DFT results

DFT (r2SCAN) run on A15 V3Al (remark: doubtful) finished: E_form = -0.17 eV atom⁻¹
PBEsol+D3(BJ) run on trigonal In2AlAs3 (indium aluminum arsenide) (P3m1, trigonal) finished: E_form = -0.21 eV atom⁻¹